Calculated properties

- L10 PdZn (space group P4/mmm): PET-OMat-S (machine-learned potential) isotropic shear modulus μ (Hill approximation) 51.28 GPa, VRH Young's modulus 137.0 GPa, elastic stiffness c11 203.5 GPa, elastic stiffness c12 90.82 GPa, elastic stiffness c13 124.0 GPa, elastic stiffness c33 167.5 GPa
- VCoSi (space group F-43m): DFT-PBEsol isotropic shear modulus μ (Hill approximation) 112.3 GPa, VRH Young's modulus 285.9 GPa, elastic stiffness c11 348.1 GPa, elastic stiffness c12 139.8 GPa, elastic stiffness c44 118.2 GPa